When a surface O atom (bonded to 4 La; 1.1 Å below the adsorbate-free surface's top heavy atom) beside reacted SiHCl3 (split into Cl2HSi (on La and O) and Cl (on La)) on La<sub>2</sub>O<sub>3</sub>(0001) (hexagonal phase, clean surface) (adsorbed at an areal density of 0.83/nm²) is calculated with r2SCAN on r2SCAN+rVV10 geometries (remark: other products may be lower; a little less sure, as it converged slowly), the Bader charge of O (with the core hole, counting its charge) is -0.85 e. We ran DD-PBE0 on HSE06 geometries on Sn at the Si position adjacent to Ge at the Si position in quartz (silica) (No. 154) (charge -1, spin 1/2, about C1 symmetry, nucleus: O with 1 Si at 1.59 Å and 1 Sn at 1.97 Å, 1.97 Å from the atom with the most spin) (remark: a lower, rearranged state exists) and found that its isotropic ¹⁷O hyperfine coupling a is -37.1 MHz, its axial ¹⁷O hyperfine coupling b (A∥ = a + 2b) is -5.47 MHz, its quadrupole coupling eQVzz/h of ¹⁷O is -4.69 MHz and its net spin on the atom (in its Voronoi cell) is 0.033 electrons. When a surface Hf atom (bonded to 4 O, and to 2 O of the adsorbate; 0.9 Å below the adsorbate-free surface's top heavy atom) beside intact adsorbed RuO4 on pristine (001) facet of m-HfO<sub>2</sub> (adsorbed at an areal density of 0.95/nm²) is calculated with r2SCAN ΔSCF on r2SCAN+rVV10 geometries (remark: its lab check passed, but had no case like this; the surface is metastable, as it has a lower form; its calibration, in a metal, may not carry over; a bond of the surface opens; less sure for a transition metal in a compound), the core-level Hf 4f7/2 binding energy (from the vacuum level of the adsorbate-free surface, calibrated to one measured line) is 22.04 eV. We ran r2SCAN+rVV10 + harmonic transition-state theory on rescaled rev-vdW-DF2 geometries and vibrations on outward B diffusion at the (100) surface of ferromagnetic Ni (1.8 B/nm², subsurface (≤ 2.15 Å deep) → surface, most stable site of each) (remark: not checked against measurements; a host atom moved far off its site) and found that its log10 of the rate constant in s⁻¹ (200 °C) is 6.1, its log10 of the rate constant in s⁻¹ (300 °C) is 7.3 and its log10 of the rate constant in s⁻¹ (400 °C) is 8.1.